Calculated properties

rev-vdW-DF2 run on molybdenum (111) substrate carrying an adsorbed layer of atomic chlorine, 1.2 nm² cell (remark: the surface itself rearranges) finished: mean formation energy per adsorbate (11.6 per nm², against Cl2(g)) = -2.35 eV, mean formation energy per adsorbate (12.5 per nm², against Cl2(g)) = -2.22 eV, mean formation energy per adsorbate (13.3 per nm², against Cl2(g)) = -2.07 eV, mean formation energy per adsorbate (15.0 per nm², against Cl2(g)) = -1.81 eV
optB88-vdW//rev-vdW-DF2 run on an adlayer of atomic B on Ru(10-11), 0.93 nm² cell finished: mean formation energy per adsorbate (22.7 per nm², against BH3(g) and H2(g)) = -1.24 eV, mean formation energy per adsorbate (23.8 per nm², against BH3(g) and H2(g)) = -1.23 eV